Calculated properties

Ag [Fm-3m] by DFT (LDA) -> density of states within about 0.4 eV of the Fermi energy 0.270 states/eV per atom, G_VRH 38.97 GPa, E_Hill 106.9 GPa, C11 166.5 GPa, C12 125.1 GPa, C44 59.44 GPa [experiment: shear modulus = 29 GPa (polycrystal, cast block, average over directions, torsion), Young's modulus = 76 GPa (fcc, annealed), C11 = 124 GPa (fcc, 298 K), C12 = 89.4 GPa (single crystal), C44 = 46.1 GPa (fcc, 298 K)]
W3Mo2 [Fmmm], (0 1 0) facet, 4.5 Å thick film by optB88-vdW -> calculated band gap Eg 0.00 eV